Computed values

DFT-PBEsol run on SnPbGe7Si in Cm finished: density of states N(E) averaged over approximately EF ± 0.4 eV = 0.099 states/eV per atom, largest normal-mode wavenumber at the simulation cell's Brillouin-zone center = 366.0 cm⁻¹, ΔE_mix vs. Cm Sn2Ge7Si and Cm Pb2Ge7Si = 1.744 meV per atom
DFT-PBEsol run on SrCa2PbSe4 in P2/m finished: cell volume per atom = 27.3 Å³ per atom
DFT-PBEsol run on Zr3Si4C7 in R3m finished: cell volume per atom = 12.7 Å³ per atom
PET-MAD-S 1.6 (machine-learned potential) run on Sr3CaBr8 in I4/mmm, -1.5% uniaxial strain along [001] finished: cell volume per atom = 32.5 Å³ per atom
PET-OMAD-S (machine-learned potential) run on ordered Na0.8K0.2H in R-3m finished: lowest ω_opt(Γ) (< 0 if imaginary) = 68.60 cm⁻¹
DFT-PBEsol run on CaCoAgGe2 in F222 finished: density of states N(E) averaged over approximately EF ± 0.4 eV = 0.674 states/eV per atom, spin polarization P close to the Fermi level = -23.28 %, largest normal-mode wavenumber at the simulation cell's Brillouin-zone center = 243.1 cm⁻¹, maximum local spin moment = 0.940 μB
DFT-r2SCAN run on VFeF6 in R-3 (remark: doubtful) finished: net magnetization = 0.38 μB/atom
DFT-PBEsol run on B19 TiAu martensite, -2% (100) biaxial strain finished: net magnetization = 0.18 μB/atom